Computed values

rev-vdW-DF2 gives CaCN2 in R-3m a net moment of 0.00 μB per atom.
GGA-PBEsol gives Na2HfF6 in P-31m a net moment of 0.00 μB per atom.
r²SCAN gives monoclinic CsSbO3 in P21/m, #11 a net moment of 0.00 μB per atom.
r²SCAN gives tetragonal barium silver copper telluride BaAg2CuTe3 in P4/nmm, #129 a net moment of 0.00 μB per atom.
r²SCAN predicts that orthorhombic Dy2Hg2Sn intermetallic in Immm, #71 (remark: 4f moments left out) has a net moment of 0.00 μB per atom.
r2SCAN+rVV10 predicts that monoclinic Nb2O3Br3 in C2, #5 has a net moment of 0.00 μB per atom.
HSE gives tetragonal K2Pd(CN)4 in I41/amd, #141 a net moment of 0.00 μB per atom.
r2SCAN+rVV10 predicts that Ca2PbBr6 in P-31m has a net moment of 0.00 μB per atom.
r²SCAN predicts that monoclinic KSb3O5 in P21/c, #14 has a net moment of 0.00 μB per atom.
r²SCAN gives hexagonal ThBeAl intermetallic in P-6m2, #187 a net moment of 0.20 μB per atom.
rev-vdW-DF2 predicts that rhombohedral BiSiTe3 in R-3, #148 has a net moment of 0.00 μB per atom.
r2SCAN+rVV10 gives orthorhombic sodium lithium sulfide NaLi3S2 in Pmc21, #26 a net moment of 0.00 μB per atom.
vdW-DF-cx predicts that tetragonal NH4AgCl4 in P-4, #81 has a net moment of 0.00 μB per atom.
GGA-PBEsol gives monoclinic SrCaAg2Bi2 intermetallic in P21/m, #11 a net moment of 0.00 μB per atom.
HSE gives tetragonal CsLu(CO3)2 in I-4m2, #119 a net moment of 0.00 μB per atom.
GGA-PBEsol gives tetragonal BaMg2Hg2 intermetallic in I4/mmm, #139 a net moment of 0.00 μB per atom.
r²SCAN gives rhombohedral Na2Al2O(BO3)2 in R3, #146 a net moment of 0.00 μB per atom.
r²SCAN gives tetragonal BiSb2O4I in P4/mmm, #123 a net moment of 0.00 μB per atom.
r²SCAN predicts that rhombohedral vanadium rhenium silicide V3Re4Si in R-3m, #166 has a net moment of 0.00 μB per atom.
r2SCAN+rVV10 gives triclinic Re3Se4Cl in P-1, #2 a net moment of 0.00 μB per atom.
GGA-PBEsol gives rhombohedral Li2Ca3Al7 intermetallic in R-3m, #166 a net moment of 0.00 μB per atom.
r2SCAN+rVV10 predicts that orthorhombic SrAc2Te2Se in Immm, #71 has a net moment of 0.00 μB per atom.
r²SCAN predicts that rhombohedral Na2LiPd3 intermetallic in R-3m, #166 has a net moment of 0.00 μB per atom.
r²SCAN gives tetragonal sodium indium antimonide Na2InSb in I4/mmm, #139 a net moment of 0.00 μB per atom.